Simulation summary

zinc-blende CdTe, substitutional platinum impurity at the cadmium site (Pt_Cd) by HSE06 -> distance from the Pt atom to its nearest neighbour, Te (charge +1) 2.63 Å, displacement of the Pt atom from the lattice site (charge +1) 0.16 Å